Computed values

| formula | space group | system | method | remark | E<sub>f</sub> [eV atom⁻¹] |
|---|---|---|---|---|---|
| VPd<sub>5</sub>As | P4/mmm | - | DFT-LDA | - | -0.30 |
| WNiRu | Cmmm | - | DFT (PBEsol) | - | 0.06 |
| LiClF6 | R-3 | - | r2SCAN+D3(BJ) | doubtful: it includes the strain energy of another functional's geometry | -1.12 |
| Hg<sub>3</sub>Bi<sub>2</sub>S<sub>2</sub>Cl<sub>8</sub> | C2/m | - | rev-vdW-DF2 | - | -0.85 |
| C<sub>3</sub>H<sub>5</sub>AuClN | P2<sub>1</sub>/m | - | HSE06+D3(BJ) | - | -0.10 |
| Pt5Au | P4/mmm | - | r2SCAN+rVV10 | doubtful: it includes the strain energy of another functional's geometry | 0.02 |
| Pd<sub>2</sub>Ag<sub>3</sub> | R-3m | - | r2SCAN meta-GGA | - | -0.07 |
| In<sub>2</sub>BNP<sub>2</sub> | Cm | - | SevenNet-l3i5 (machine-learned potential) | - | -0.09 |
| PdZn2Al | P63/mmc | - | HSE06 hybrid DFT | doubtful: it includes the strain energy of another functional's geometry | -0.50 |
| Sn3Pb3Se5Te | P3m1 | - | r2SCAN+rVV10 | doubtful: it includes the strain energy of another functional's geometry | -0.52 |
| BiSb<sub>3</sub>P<sub>4</sub>Te<sub>4</sub> | P1 | - | vdW-DF2 | doubtful: it relaxed to a cell whose proportions differ from the given one's by over 8% | 0.07 |
| Y<sub>4</sub>Al<sub>3</sub>N<sub>7</sub> | R3m | - | HSE06 hybrid DFT | - | -1.36 |
| Mg<sub>2</sub>Ti<sub>4</sub>CN | P-3m1 | - | HSE06 hybrid DFT | doubtful: it includes the strain energy of another functional's geometry | -0.79 |
| C<sub>4</sub>H<sub>6</sub>N<sub>4</sub>O<sub>3</sub>Se<sub>2</sub> | P-1 | - | rVV10 | - | -0.14 |
| ordered Ta<sub>0.5</sub>Nb<sub>0.5</sub>Ti<sub>2</sub>Mo | P-4m2 | - | OFR2 | doubtful: it includes the strain energy of another functional's geometry | -0.01 |
| ordered Sn<sub>0.5</sub>Si<sub>0.5</sub>As | I-42d | - | DFT (PBEsol) | - | 0.09 |
| MgGeAl<sub>2</sub>In<sub>2</sub>Te<sub>8</sub> | Cm | - | r2SCAN meta-GGA | - | -0.41 |
| YIrAl<sub>6</sub> | P4/mmm | - | vdW-DF2 | - | -0.56 |
| Ir<sub>3</sub>Si<sub>4</sub> | R-3m | - | r2SCAN meta-GGA | - | -0.57 |
| VMo<sub>3</sub>B<sub>4</sub> | Cmc2<sub>1</sub> | Cmc21 order with 40% unlike pairs | r2SCAN+SOC | doubtful: it includes the strain energy of another functional's geometry | -0.60 |
| RbNa<sub>2</sub>Bi | Fm-3m | - | vdW-DF-cx | doubtful: it includes the strain energy of another functional's geometry | -0.40 |
| TeAsBr | P21/m | - | vdW-DF-cx | - | -0.45 |
| GdYO4 | Cm | - | DFT (PBEsol) | - | -3.07 |
| Sr<sub>2</sub>MoRhO<sub>6</sub> | R-3 | - | r2SCAN meta-GGA | - | -2.39 |